With rev-vdW-DF2, we obtain for the band of the antisymmetric As-H stretch of AsH2 bonded to Ge (one mode per cell) at the reacting site after the step AsH3(g) + H* → AsH2* + H2(g) (at a surface Ge atom) on H-covered Ge(111) (1.2 nm² cell) (remark: not checked against measurements; the product may have lower forms) an infrared intensity per cell for polarization perpendicular to the surface of 0.0 km/mol.
With HSE06, we obtain for a Ru dopant on a Hf site in monoclinic HfO₂ (P2₁/c) (total magnetic moment 0 μB for q = -2 and 1 μB for q = -3) (remark: a lower electronic state was found; one charge is never the lowest (negative U); one vibration describes it poorly; such values missed their lab check) a Huang–Rhys factor S for relaxation in charge state -2 from the geometry of charge state -3 of 89, an effective mode energy in charge state -2, one-dimensional -2/-3 configuration coordinate of 27 meV and an effective mode energy in charge state -3, one-dimensional -2/-3 configuration coordinate of 22 meV.
With optB88-vdW on rev-vdW-DF2 geometries, we obtain for an ordered monolayer of the thiol C6H5F9S (R-SH → RS* + ½ H2, R = 1H,1H,2H,2H-perfluorohexyl) on clean Ag(111) (2.78 molecules/nm², 1 per cell) (remark: this kind of calculation missed its lab check; without the metal adatoms that real thiolates bind; such changes were mostly too negative; noisy by about 0.05 eV) a work function change upon coating of 0.37 eV.
With r2SCAN+rVV10, we obtain for a freestanding 2H-phase WS₂ monolayer with one S atom replaced by Cl under 4% in-plane biaxial tension (remark: a shallow level, mostly set by the cell's size; depends on the cell's size; such values missed their lab check) an ε(+1/0) − Ev of 0.58 eV, an Ec − ε(+1/0) of 0.44 eV and a position of the +1/0 defect transition level relative to E_vac of -5.11 eV.
Calculations on SiF₂ on O-precovered Ir(111) (quarter monolayer, fcc hollows, 2×2 periodicity) (intact molecule, surface coverage 0.98 nm^-2) with r2SCAN+rVV10 (remark: not checked against measurements; a bond of the surface opens) yield an electronic adsorption energy ΔE_ads, exothermic negative of -3.98 eV.
Calculations on F trapped at a vacancy of Ti in TiAl3 (I4/mmm) (F next to 3 Al) with r2SCAN (remark: rough, from a coarse k-mesh) yield a defect relaxation volume of 2.2 Å3.
With rev-vdW-DF2, we obtain for the reaction Ru(cyclo[C(CH(CH3)2)CHCHC(CH2)CHCH])(tmm)* → Ru(tmm)* + cyclo[C(CH(CH3)2)CHCHC(CH2)CHCH]* on Ru(0001) (tmm: trimethylenemethane) (remark: this method missed its lab check; close to its periodic image, so may depend on the cell's size; the barrier may be too low, as DFT didn't follow the whole path) an intrinsic activation energy of the surface step, from the adsorbed reactant of 0.63 eV.
With transition-state theory on r2SCAN+rVV10, we obtain for tricarbonyl(cycloheptatriene)molybdenum adsorbed on a full inhibitor layer of bis(dimethylamino)dimethylsilane (bound by SiMe2(NMe2)2 → SiC6H17N2* + ½ H2; 2.0 per nm²), less one molecule per cell, on clean Mo(110) (1.54 nm² slab cell, gas phase at 10 Pa) (remark: not checked against measurements; the adsorbed molecule has taken so much charge that it has all but reacted; with estimated vibrations) a log10 θ_mol,eq (fractional, non-reactive) at 250 °C of 0.0.
Calculations on a single W adatom on the Ta_0.75Sn_0.25 top layer of Ta(110) with r2SCAN+rVV10 (remark: the added element's arrangement is assumed) yield a shortest distance to an Ta atom at the transition state of the lowest-barrier hop of 2.36 Å, an elevation above the unadsorbed surface's outermost atom at the activated state of the easiest hop of 1.56 Å, a Bader charge at the saddle point of the lowest-barrier hop of -0.35 e and an adatom local spin magnetic moment, magnitude, by Hirshfeld analysis at the saddle of the minimum-barrier hop of 1.73 μB.
With HSE06 ΔSCF on r2SCAN+rVV10 geometries, we obtain for a surface N atom (bonded to 2 H and 2 Si; donating 2 H bonds to N; 1.4 Å below the adsorbate-free surface's top heavy atom) beside the adsorbed product of the step N-H* + MoCl5 → N-MoCl4* + HCl on (0001) surface of β-Si₃N₄ with NH₂ and NH coverages of 6.0 and 6.0 nm⁻² (surface coverage 0.67 nm⁻²) (remark: its lab check passed, but had no case like this; the product may have lower forms) a binding energy Eb of the nitrogen 1s level with respect to the vacuum level of the surface without adsorbates (calibrated to one measured line) of 403.16 eV and a N 1s CLS relative to the substrate component of 2.73 eV.
Calculations on the gas-phase reaction InMe2(NHMe) → InHMe2 + HN=CH2 with PBE0-D3(BJ) (remark: not checked against measurements) yield a one-step activation enthalpy at 298 K of 138.0 kJ/mol and a single-step entropy of activation, ΔS‡, at 298 K and 1 bar of -16 J/(mol K).
Calculations on an O atom (neighbours Zn at 1.92 Å (which has 4 O), Ga at 1.96 Å (5 O), Zn at 1.96 Å (5 O), Zn at 2.24 Å (5 O)) in amorphous phase of In-Ga-Zn-O with 1:1:4 cation stoichiometry (pristine, quenched model 1, 1 eV broadening, energies calibrated against the measured ZnO peak) with r2SCAN with a full core hole (remark: such values missed their lab check; a learned potential made the glass) yield a leading-edge position of the O K-edge XAS at σ_abs = 0.25 Mb of 531.95 eV, a centre of gravity of the oxygen K-edge X-ray absorption spectrum over 528–548 eV of 539.12 eV, an O K-edge XAS peak position (1st of 4 peaks) of 533.7 eV, a position of the 2nd of 4 oxygen K-edge absorption peaks of 538.2 eV, an energy of the 3rd of 4 peaks in the O K-edge XAS spectrum of 542.7 eV and a 4th peak energy in O K-XANES (of 4 peaks) of 547.2 eV.
Calculations on an O vacancy near the interface of m-HfO₂(001) on a-SiO₂ (3.4 Å into the monoclinic HfO₂ layer from interface 1, 3-fold coordinated by Hf) with HSE06 (remark: one site in one model; a metastable level; this method missed its lab check) yield an ε_opt(-1→-2) above the m-HfO₂ VBM of 5.92 eV, a relaxation energy after the vertical transition from charge -1 to -2 of 0.74 eV, an ε_opt(-2→-1) above the m-HfO₂ VBM of 4.41 eV, a relaxation energy after the vertical transition from charge -2 to -1 of 0.78 eV and a total mass-weighted displacement, -1/-2 of 2.7 amu^½ Å.
Calculations on a Co dopant on a Si site in 4H-SiC (P6₃mc) (polytype 4H, site Si_h, q = +1, N_def = 1E20 cm^-3, carrier scattering excluded) with r2SCAN + T-matrix and Boltzmann transport (remark: this method missed its lab check on dopants that give free carriers; the defect's scattering is probably a little low) yield a phonon thermal conductivity normal to the c-axis at 300 K of 243 W/(m K) and a lattice thermal conductivity along the c axis at 300 K of 215 W/(m K).
Calculations on the aqueous equilibrium [HfF(OH)3(H2O)3] + HF ⇌ [HfF2(OH)2(H2O)2] + 2 H2O with ωB97M-V/SMD//B3LYP-D4 with 12 explicit outer waters (remark: not checked against measurements, and ωB97M-V/SMD's mean absolute error on binding constants is 1.8 log units) yield a log10 equilibrium constant (25 °C) of 6.7 and a ΔG°_rxn(25 °C) of -38.0 kJ/mol.
Calculations on F on O's site in amorphous In-Ga-Zn oxide (In:Ga:Zn = 3:1:1) (at an O site originally bonded to In at 2.03 Å, In at 2.06 Å, In at 2.09 Å, Fermi level at the conduction band minimum, against ½F2 and ½O2) with HISS (remark: a learned potential made the glass; not checked against measurements; one site in one model) yield an energy of formation for charge state +1 of -1.28 eV.